DFT results

Crystal & Symmetry & System & Theory & Remark & Result \\
\hline
Ti$_{5}$Pb$_{3}$ & P6$_{3}$/mcm & - & PET-OMat-S (machine-learned potential) & - & volume per atom 20.3 Å³ per atom \\
CeNF & R$\bar{3}$m & [1$\bar{1}$00]–[0001] shear strain: +3.6% & hybrid DFT (HSE06) & doubtful & electron effective mass m* 4.67 m0 \\
Cr$_{4}$Zn$_{2}$CN & P$\bar{3}$m1 & - & PET-OMat-S (machine-learned potential) & - & formation energy from the elements -0.15 eV/atom \\
In$_{2}$Al$_{4}$As$_{5}$Sb & P3m1 & constrained to the In$_{2}$Al$_{4}$P$_{5}$Sb lattice & SCAN+rVV10 & - & directionally averaged hole effective mass (harmonic mean) 0.248 m0 \\
HgAsP & R3m & - & DFT (LDA) & - & lowest optical-branch frequency at the BZ center (negative for an imaginary mode) 25.41 cm⁻¹ \\
Pb$_{2}$TiO$_{4}$ & I4/mmm & - & DFT-PBEsol & - & volume per atom 13.8 Å³ per atom \\
Al$_{3}$B$_{2}$As$_{5}$ & Imm2 & - & hybrid DFT (HSE06) & - & calculated smallest direct gap 1.520 eV \\
C2H4Sb4 & Cc & - & r²SCAN+D3(BJ) & - & calculated smallest direct gap 1.479 eV \\